Computed values

RaAs$_3$ (C2/m), substitutional La on the Ra site (LaRa), 1 of 8 replaced by DFT-r2SCAN → lattice constant a 10.36 angstrom, b-axis length 7.898 angstrom, unit cell dimension c 6.153 angstrom, average nearest-neighbor distance at the 10-coordinate dopant site 3.380 angstrom, atomic volume change ΔΩ/Ω$_0$ -2.861 %
CdCaBaAs$_2$ (Cmc2$_1$) by DFT-r2SCAN → lattice constant a 4.457 angstrom, b-axis length 17.86 angstrom, unit cell dimension c 7.157 angstrom
LuY$_4$LaO$_9$ (Cm) by DFT-r2SCAN → lattice constant a 13.97 angstrom, b-axis length 3.523 angstrom, unit cell dimension c 8.675 angstrom
SrTlSCl (R3m) by r²SCAN+rVV10 → lattice constant a 4.251 angstrom, unit cell dimension c 23.21 angstrom
Sc2BiSbTe6 (Pm) by HSE06+D3 → lattice constant a 7.297 angstrom, b-axis length 4.214 angstrom, unit cell dimension c 10.49 angstrom, calculated density 6.280 g cm⁻³, average distance from each atom to its closest neighbor 2.919 angstrom, lattice angle β of the conventional cell 103.4 deg
HfTe$_2$ (C2/m) by r²SCAN+D3(BJ) → lattice constant a 6.865 angstrom, b-axis length 3.967 angstrom, unit cell dimension c 20.62 angstrom, calculated density 7.740 g cm⁻³, average distance from each atom to its closest neighbor 2.877 angstrom, average distance from Te to its 3 nearest neighbors 2.878 angstrom
BeCsBr$_3$ (R3m), substitutional Se on the Br site (SeBr), 1 of 27 replaced by DFT-r2SCAN → lattice constant a 7.561 angstrom, unit cell dimension c 10.73 angstrom, average nearest-neighbor distance at the doped site 2.089 angstrom, atomic volume change ΔΩ/Ω$_0$ -0.223 %
Ge$_4$Sb$_4$S$_5$Te$_5$ (P1), substitutional Se on the S site (SeS) (site 4 of 5), 1 of 10 replaced by rVV10 → lattice constant a 4.120 angstrom, b-axis length 7.093 angstrom, unit cell dimension c 17.74 angstrom, average nearest-neighbor distance at the 3-coordinate dopant site 2.690 angstrom, atomic volume change ΔΩ/Ω$_0$ 0.503 %
NbAg$_3$S$_4$ (P-43m) by DFT-HSE06 → lattice constant a 6.122 angstrom
W3B2 (P4/mbm) by DFT-r2SCAN → lattice constant a 6.031 angstrom, unit cell dimension c 3.155 angstrom, calculated density 16.59 g cm⁻³, average distance from each atom to its closest neighbor 2.225 angstrom, minimum nearest-neighbour distance 1.994 angstrom
Nb$_3$TaAs$_2$P$_2$ (C2) by DFT-r2SCAN → lattice constant a 4.799 angstrom, b-axis length 11.60 angstrom, unit cell dimension c 4.799 angstrom, lattice angle β of the conventional cell 90.54 deg
BiCu$_3$Se$_4$ (I-42m), substitutional W on the Bi site (WBi), 1 of 4 replaced by DFT-r2SCAN → lattice constant a 5.665 angstrom, unit cell dimension c 11.43 angstrom, average nearest-neighbor distance at the 4-coordinate dopant site 2.374 angstrom, atomic volume change ΔΩ/Ω$_0$ -1.855 %
AlPt$_5$ (Cmmm), substitutional Au on the Pt site (AuPt) (site 1 of 3), 1 of 30 replaced by DFT-r2SCAN → lattice constant a 3.897 angstrom, b-axis length 11.74 angstrom, unit cell dimension c 3.932 angstrom, average nearest-neighbor distance at the 12-coordinate dopant site 2.765 angstrom, atomic volume change ΔΩ/Ω$_0$ 0.399 %
AuAgS$_2$ (C2/m) by DFT-r2SCAN → lattice constant a 7.867 angstrom, b-axis length 3.525 angstrom, unit cell dimension c 6.555 angstrom
SrAg2Al2 (I4/mmm) by DFT-r2SCAN → lattice constant a 4.378 angstrom, unit cell dimension c 11.54 angstrom, calculated density 5.364 g cm⁻³, average distance from each atom to its closest neighbor 2.787 angstrom, minimum nearest-neighbour distance 2.632 angstrom
Sb$_4$O$_5$Br$_2$ (P2$_1$/c), substitutional Pb on the Sb site (PbSb) (4-fold site), Pb doping level: 6.25% by DFT-r2SCAN → lattice constant a 6.785 angstrom, b-axis length 5.153 angstrom, unit cell dimension c 13.61 angstrom, average nearest-neighbor distance at the 4-coordinate dopant site 2.471 angstrom, atomic volume change ΔΩ/Ω$_0$ 1.179 %
Nb2C (P-3m1) by DFT-r2SCAN → lattice constant a 3.132 angstrom, unit cell dimension c 4.982 angstrom [experimental value: a = 3.128, c = 4.974 Å (Mo2C type, pseudohexagonal)]
MgSiO3 post-perovskite (Cmcm), Rh substituting for Mg, 1 in 12 by DFT-HSE06 → lattice constant a 2.676 angstrom, b-axis length 9.164 angstrom, unit cell dimension c 6.694 angstrom, average nearest-neighbor distance at the 8-coordinate dopant site 2.284 angstrom, atomic volume change ΔΩ/Ω$_0$ 1.490 %
AgRu$_2$Y$_4$, thin (0001)-oriented layer, approximately 8 Å thick, indexed in the unit cell of the ordered structure by DFT-PBEsol → lattice constant a 4.833 angstrom, average distance from each atom to its closest neighbor 2.943 angstrom, vertical height h between the lowest and highest atoms 6.000 angstrom
AuYLaSi$_3$ (Fmmm), substitutional Ca on the La site (CaLa), 1 of 4 replaced by DFT-r2SCAN → lattice constant a 8.216 angstrom, b-axis length 8.611 angstrom, unit cell dimension c 14.26 angstrom, average nearest-neighbor distance at the 12-coordinate dopant site 3.181 angstrom, atomic volume change ΔΩ/Ω$_0$ -0.793 %
Ca2Pd4PAs3 (P-4m2) by DFT-r2SCAN → lattice constant a 4.335 angstrom, unit cell dimension c 9.950 angstrom
Au$_3$Mg$_5$ (I4/mcm), substitutional Zn on the Au site (ZnAu) (next to 10 Mg), Zn doping level: 5.56% by DFT-r2SCAN → lattice constant a 10.59 angstrom, unit cell dimension c 5.355 angstrom, average nearest-neighbor distance at the 10-coordinate dopant site 2.945 angstrom, atomic volume change ΔΩ/Ω$_0$ 0.133 %
Zn$_{10}$YCa (Pmmm) by DFT-r2SCAN → lattice constant a 4.148 angstrom, b-axis length 5.288 angstrom, unit cell dimension c 9.195 angstrom
Nb$_4$TaCN$_4$ (I4mm) by DFT-r2SCAN → lattice constant a 3.114 angstrom, unit cell dimension c 22.40 angstrom